HfTaNb2Ni4Si8 in I4mm, no spin
functional: r²SCAN
D(E) averaged from about 0.4 eV below to about 0.4 eV above E$_{F}$: 0.566 states/eV per atom

VOCl2 in C2/m
functional: rev-vdW-DF2
remark: doubtful: it relaxed to a cell whose proportions differ from the given one's by over 8%
D(E) averaged from about 0.4 eV below to about 0.4 eV above E$_{F}$: 0.376 states/eV per atom
spin polarisation in the vicinity of the Fermi level: 96.56 %
largest local magnetic moment (spin contribution): 1.038 Bohr magnetons

tetragonal PtCo$_{3}$N in No. 115
functional: PBEsol+SOC
remark: not the ground state
D(E) averaged from about 0.4 eV below to about 0.4 eV above E$_{F}$: 1.642 states/eV per atom
largest local magnetic moment (spin contribution): 1.038 Bohr magnetons
maximum absolute local orbital moment: 0.042 Bohr magnetons

rhombohedral Pt$_{12}$LaB$_{6}$ in No. 166, with the lattice vectors of LaCo$_{12}$B$_{6}$
functional: GGA-PBEsol
D(E) averaged from about 0.4 eV below to about 0.4 eV above E$_{F}$: 0.354 states/eV per atom

Pt5Ga3 in Pbam, -3% uniaxial strain along [001]
functional: rMS-RPBEl
D(E) averaged from about 0.4 eV below to about 0.4 eV above E$_{F}$: 0.279 states/eV per atom

orthorhombic Al$_{6}$Mn
functional: r²SCAN
D(E) averaged from about 0.4 eV below to about 0.4 eV above E$_{F}$: 0.312 states/eV per atom

trigonal Sn$_{4}$TaS$_{7}$Se$_{3}$ in No. 156
functional: HSE06+D3(BJ)
D(E) averaged from about 0.4 eV below to about 0.4 eV above E$_{F}$: 0.119 states/eV per atom

orthorhombic Al$_{2}$CuIr$_{2}$MnZr$_{2}$ in No. 42, biaxially strained by +2.25% in the (100) plane, cell otherwise fixed
functional: r²SCAN
D(E) averaged from about 0.4 eV below to about 0.4 eV above E$_{F}$: 0.405 states/eV per atom
energy relative to the unstrained structure: 19.32 meV/atom
mean in-plane stress σ$_{∥}$ (positive = tensile): 8.669 GPa

CaCo3CuB in P6/mmm, +1.5% biaxial strain in the (0001) plane
functional: rMS-RPBEl
D(E) averaged from about 0.4 eV below to about 0.4 eV above E$_{F}$: 0.733 states/eV per atom
spin polarisation in the vicinity of the Fermi level: -54.66 %
largest local magnetic moment (spin contribution): 1.026 Bohr magnetons

monoclinic VTiMnSe$_{4}$ in No. 8, up-up-down-down magnetic structure
functional: r²SCAN
remark: doubtful: the run may have ended in a false, metastable or unconverged electronic or spin state
D(E) averaged from about 0.4 eV below to about 0.4 eV above E$_{F}$: 0.643 states/eV per atom
relative total energy (ferromagnetic start = 0): 3.143 meV per Mn atom

trigonal SnSi$_{5}$ in No. 164
functional: SCAN
D(E) averaged from about 0.4 eV below to about 0.4 eV above E$_{F}$: 0.195 states/eV per atom

rhombohedral Pd$_{4}$SrO$_{8}$ in No. 166, +3% equibiaxial strain in (0001)
functional: revTPSS
remark: doubtful: the average over energy may be far from the value at the Fermi level itself, and can even change the other way
D(E) averaged from about 0.4 eV below to about 0.4 eV above E$_{F}$: 0.735 states/eV per atom

hexagonal ordered GaSb$_{0.5}$As$_{0.5}$ in No. 187, with the lattice vectors of Al$_{2}$SbAs
functional: AM05
D(E) averaged from about 0.4 eV below to about 0.4 eV above E$_{F}$: 0.406 states/eV per atom

W3ZrS7Te in P3m1, -1.6% biaxial strain in the (0001) plane
functional: r2SCAN+D3(BJ)
D(E) averaged from about 0.4 eV below to about 0.4 eV above E$_{F}$: 0.147 states/eV per atom
energy relative to the unstrained structure: 8.523 meV/atom
mean in-plane stress σ$_{∥}$ (positive = tensile): -4.342 GPa

LuAu3As2 in C2/m, external pressure of 2.5 GPa
functional: GGA-PBEsol
D(E) averaged from about 0.4 eV below to about 0.4 eV above E$_{F}$: 0.230 states/eV per atom

orthorhombic Bi$_{2}$Zr$_{3}$Sb in No. 63, -4.5% [010] uniaxial strain
functional: r²SCAN
D(E) averaged from about 0.4 eV below to about 0.4 eV above E$_{F}$: 0.601 states/eV per atom
energy relative to the unstrained structure: 29.71 meV/atom
uniaxial stress (+ tensile, − compressive): -8.887 GPa

CuBiTe in C2/c
functional: LDA
D(E) averaged from about 0.4 eV below to about 0.4 eV above E$_{F}$: 0.410 states/eV per atom

Fe4ZnGa in C2/m, spins 120° spiral
functional: LDA
D(E) averaged from about 0.4 eV below to about 0.4 eV above E$_{F}$: 1.095 states/eV per atom
largest local magnetic moment (spin contribution): 1.792 Bohr magnetons
energy relative to the FM-initialized state: 122.4 meV per Fe atom

tetragonal Pt$_{9}$Pd$_{2}$Mn in No. 123
functional: AM05
D(E) averaged from about 0.4 eV below to about 0.4 eV above E$_{F}$: 1.299 states/eV per atom
spin polarisation in the vicinity of the Fermi level: 11.11 %
largest local magnetic moment (spin contribution): 3.685 Bohr magnetons

monoclinic NbTiCr$_{2}$N$_{4}$ in No. 10, ↑↑↓
functional: r²SCAN
D(E) averaged from about 0.4 eV below to about 0.4 eV above E$_{F}$: 0.436 states/eV per atom
spin polarisation in the vicinity of the Fermi level: -5.20 %
largest local magnetic moment (spin contribution): 2.574 Bohr magnetons
relative energy (ferromagnetic start = 0): 68.25 meV per Cr atom

cubic V$_{2}$MgSe$_{4}$ in No. 227
functional: LAK
D(E) averaged from about 0.4 eV below to about 0.4 eV above E$_{F}$: 0.610 states/eV per atom
spin polarisation in the vicinity of the Fermi level: 99.69 %
largest local magnetic moment (spin contribution): 1.991 Bohr magnetons

rhombohedral AgCu$_{2}$Co$_{3}$Sb$_{6}$ in No. 148, with the lattice vectors of Co$_{3}$AgPd$_{2}$Sb$_{6}$
functional: OFR2
D(E) averaged from about 0.4 eV below to about 0.4 eV above E$_{F}$: 0.638 states/eV per atom

rhombohedral ordered ScTe$_{0.5}$Se$_{0.5}$ in No. 160, R3m ordering, 40% unlike pairs
functional: r²SCAN
D(E) averaged from about 0.4 eV below to about 0.4 eV above E$_{F}$: 0.472 states/eV per atom

polydymite (Ni$_{3}$S$_{4}$), P = 12 GPa
functional: GGA-PBEsol
D(E) averaged from about 0.4 eV below to about 0.4 eV above E$_{F}$: 0.577 states/eV per atom